Calculated properties

## LuCuO3 in Pbcm
r²SCAN+U results
computed E$_{P}$ at the smallest direct gap: 0.01 eV
computed optical absorption edge minus bandgap: 0.57 eV
birefringence at 589 nm: 0.658
RI at 589 nm: 2.99

## BiSiS$_{3}$ in #148, (0001) face
r²SCAN+rVV10 results
valence band maximum below the vacuum level: 6.09 eV

## zincblende CdSe in #216, temperature: 300
Boltzmann equation in r²SCAN+rVV10 results
average lattice thermal conductivity at 300 K from the Boltzmann transport equation with r2SCAN: 7.07 W m-1 K-1
worst-direction phonon thermal conductivity k$_{ph}$ at 300 K (Boltzmann transport, r2SCAN): 7.07 W m-1 K-1
highest-to-lowest directional ratio of lattice thermal conductivity κ$_{l}$ at 300 K obtained by solving the BTE with r2SCAN force constants: 1.00
mode-averaged phonon linewidth normalized by frequency at 300 K in r2SCAN with van der Waals corrections: 2.6 %
off-diagonal fraction κ$_{OD}$/κ$_{L}$ at 300 K (BTE, r2SCAN): 2.09 %
experimental value: CdSe (wurtzite, P63mc): thermal conductivity 6.2 W/(m K) (single crystal)

## Sr$_{4}$Sb$_{2}$Se in #55
r²SCAN+rVV10 results
formation energy: -1.49 eV atom⁻¹

## Ga$_{3}$(SeO$_{4}$)$_{2}$F$_{5}$ in #15
HSE06 results
formation energy: -1.63 eV atom⁻¹

## Na$_{3}$SrO in #129
r2SCAN results
magnetic moment per atom: 0.00 μB/atom

## CdAlSiAs$_{3}$ in #20, (001) face
r2SCAN results
surface energy per unit area: 0.82 J/m2

## FeSbO$_{4}$ in #14
r²SCAN+U results
mean free path at which the normalized cumulative κ$_{ph}$ reaches 0.5 at 300 K in r²SCAN+U BTE calculations: 55.1 nm
four-phonon contribution to the total scattering rate of heat-carrying phonons at 300 K (BTE, r2SCAN+U): 3.6 %